TmAgTe2 [No. 164] / r2SCAN+rVV10 / density ρ 7.93 g cm⁻³ / energy relative to competing phases 8 meV atom⁻¹ [measured: TmAgTe2 (trigonal, CuScS2 type, P3m1): density 7.93 g/cm³ (X-ray)]
Sn12As2P7 [No. 156] / DFT (r2SCAN) / density ρ 6.02 g cm⁻³ / cohesive energy of the solid 3.25 eV atom⁻¹ / total DOS at the Fermi energy 0.32 per eV per atom
NaAu2 [Fd-3m] / DFT (r2SCAN) / density ρ 11.48 g cm⁻³ / energy relative to competing phases -66 meV atom⁻¹ / cohesive energy of the solid 3.02 eV atom⁻¹ / total DOS at the Fermi energy 0.26 per eV per atom
bismuth monoxide (BiO) [No. 166] / DFT-LDA / density ρ 9.70 g cm⁻³ / total DOS at the Fermi energy 0.18 per eV per atom
indium germanate (In2Ge2O7) [No. 227] / DFT (r2SCAN) / density ρ 7.00 g cm⁻³ / energy relative to competing phases -8 meV atom⁻¹ / cohesive energy of the solid 4.79 eV atom⁻¹
TiGe2O6 [No. 5] / DFT (r2SCAN) / density ρ 3.55 g cm⁻³ / energy relative to competing phases 82 meV atom⁻¹ / cohesive energy of the solid 5.52 eV atom⁻¹
FeTc2Ge [No. 225] / DFT (r2SCAN) / density ρ 10.06 g cm⁻³ / energy relative to competing phases -5 meV atom⁻¹ / cohesive energy of the solid 5.37 eV atom⁻¹ / total DOS at the Fermi energy 0.65 per eV per atom
Ca2C [No. 123] / DFT (r2SCAN) / density ρ 1.80 g cm⁻³ / energy relative to competing phases 87 meV atom⁻¹ / cohesive energy of the solid 4.00 eV atom⁻¹ / total DOS at the Fermi energy 0.85 per eV per atom
AuTcZr2 [No. 123] / DFT (r2SCAN) / density ρ 10.56 g cm⁻³ / total DOS at the Fermi energy 0.683 per eV per atom
AuLiC2 [No. 187] / r2SCAN+D4 / density ρ 5.98 g cm⁻³ / energy relative to competing phases 473 meV atom⁻¹
Zr2ThGeO8 [No. 121] / DFT (r2SCAN) / density ρ 6.97 g cm⁻³ / energy relative to competing phases 40 meV atom⁻¹ / cohesive energy of the solid 7.00 eV atom⁻¹
Hg2SCN [C2/m] / r2SCAN+D4 / density ρ 7.02 g cm⁻³
CuTi2 [No. 139] / DFT (r2SCAN) / density ρ 5.80 g cm⁻³ / energy relative to competing phases -21 meV atom⁻¹ / cohesive energy of the solid 4.54 eV atom⁻¹ / total DOS at the Fermi energy 0.45 per eV per atom
IrNbAs [No. 62] / DFT (PBE) / density ρ 12.57 g cm⁻³ / energy relative to competing phases 220 meV atom⁻¹ / cohesive energy of the solid 6.18 eV atom⁻¹ / total DOS at the Fermi energy 0.83 per eV per atom
Hf4H3 [No. 166] / DFT (r2SCAN) / density ρ 12.39 g cm⁻³ / energy relative to competing phases 44 meV atom⁻¹ / cohesive energy of the solid 4.97 eV atom⁻¹ / total DOS at the Fermi energy 0.34 per eV per atom
CaIn5N2 [R-3m] / r2SCAN+rVV10 / density ρ 6.70 g cm⁻³ / energy relative to competing phases 27 meV atom⁻¹ / cohesive energy of the solid 3.50 eV atom⁻¹ / total DOS at the Fermi energy 0.16 per eV per atom
Na2TeO3 [P21/c] / r2SCAN+rVV10 / density ρ 4.23 g cm⁻³ / energy relative to competing phases 33 meV atom⁻¹ / cohesive energy of the solid 3.85 eV atom⁻¹
NdKGeS4 [No. 4] / DFT (r2SCAN) / density ρ 3.43 g cm⁻³ / energy relative to competing phases -35 meV atom⁻¹
Zr2AsP [No. 166] / r2SCAN+rVV10 / density ρ 6.21 g cm⁻³ / cohesive energy of the solid 6.08 eV atom⁻¹ / total DOS at the Fermi energy 0.434 per eV per atom
Ga3Sc2N5 [No. 156] / DFT (r2SCAN) / density ρ 5.27 g cm⁻³ / energy relative to competing phases 123 meV atom⁻¹ / cohesive energy of the solid 5.19 eV atom⁻¹
half-Heusler MgPtSb [F-43m] / DFT (r2SCAN) / density ρ 9.09 g cm⁻³ / energy relative to competing phases -101 meV atom⁻¹ / cohesive energy of the solid 4.10 eV atom⁻¹ / total DOS at the Fermi energy 0.40 per eV per atom
PdBa2 [No. 139] / DFT (r2SCAN) / density ρ 5.23 g cm⁻³ / energy relative to competing phases 70 meV atom⁻¹ / cohesive energy of the solid 3.11 eV atom⁻¹ / total DOS at the Fermi energy 0.85 per eV per atom
PdTa2Ge2 [No. 139] / DFT (r2SCAN) / density ρ 11.79 g cm⁻³ / cohesive energy of the solid 5.34 eV atom⁻¹ / total DOS at the Fermi energy 0.926 per eV per atom
La2CI2 [No. 166] / r2SCAN+D4 / density ρ 5.65 g cm⁻³ / energy relative to competing phases 167 meV atom⁻¹